Simulation summary

Formula & Symmetry & Case & Theory & Remark & Result \\
\hline
NaTl$_2$CrCl$_6$ & P$\bar{3}$m1 & (11$\bar{2}$0)-oriented surface, 13.8 Å film & PBEsol & - & maximum site-projected spin moment 2.718 μ_B \\
GaTaO$_4$ & Pnc2 & (110)-oriented surface, 8.5 Å film & SevenNet-0 (machine-learned potential) & - & surface energy γ 1.1 J/m2 \\
TiPd$_4$Ni$_3$Ge$_4$ & P$\bar{4}$2m & (001)-oriented surface, 6.4 Å film & HISS & doubtful: it includes the strain energy of another functional's geometry & surface energy γ 0.9 J/m2 \\
HfTiSb & P4/nmm & Va$_{Ti}^{0}$, 24-atom cell & LDA & - & density of states within about 0.4 eV of the Fermi energy 0.731 states/eV per atom \\
Nb$_2$W$_5$C$_2$N$_5$ & P$\bar{6}$m2 & P$_{N}$ (site 3 of 3), 6.67% P & r2SCAN & - & density of states within about 0.4 eV of the Fermi energy 0.323 states/eV per atom \\
NiCr$_2$S$_4$ & C2/m & (001)-oriented surface, 5.1 Å film & PBEsol & - & density of states within about 0.2 eV of the Fermi energy 0.852 states/eV per atom; maximum site-projected spin moment 0.000 μ_B; near-E$_F$ spin polarization -13.78 % \\
C15 TiCr$_2$ & - & - & MS-PBEl & - & density of states within about 0.4 eV of the Fermi energy 0.641 states/eV per atom \\
Ga$_3$N$_2$P & Imm2 & - & r2SCAN+D3(BJ) & - & average volume per atom 14 Å3/atom \\
K2RbCl3 & #71 & (010) facet, film 6.4 angstroms in thickness & PET-OMAD-S (machine-learned potential) & - & surface energy γ 0.1 J/m2 \\
CoPtSe$_4$ & P2/m & free-standing 2D crystal, 2 layers & r2SCAN+rVV10 & - & vacuum work function 5.7 eV \\
VMn2Al5 & I4/mmm & - & r2SCAN & doubtful & density of states within about 0.4 eV of the Fermi energy 0.412 states/eV per atom; near-E$_F$ spin polarization -24.63 %; maximum site-projected spin moment 2.878 μ_B \\
VCr7 & I4/mmm & (100) surface, 4.0 Å film & HSE06 & - & calculated bandgap 0.0 eV \\